Calculations on an In atom (neighbours O at 2.07, 2.10, 2.10, 2.16 and 2.44 Å; nearest metal In at 3.13 Å; 3.77 Å from the defect) at interstitial H (charge +1; as a hydroxyl; nearest metals Ga at 2.6 Å, Zn at 2.7 Å, In at 2.7 Å, In at 3.0 Å and In at 3.0 Å) in a-InGaZnO₄ obtained at a quenching rate of 270 K ps⁻¹ with r2SCAN meta-GGA (remark: not checked against measurements; a learned potential made the glass; includes a lasting rearrangement of the glass; without the cell's charged background, about 0.2 eV higher per unit of positive charge; with the core hole its sign may differ) yield an In 1s binding energy shift in the initial-state approximation, relative to the In mean in the pristine film of 0.21 eV and an initial-state indium 1s core-electron binding energy minus that of the same atom without the defect of -0.29 eV.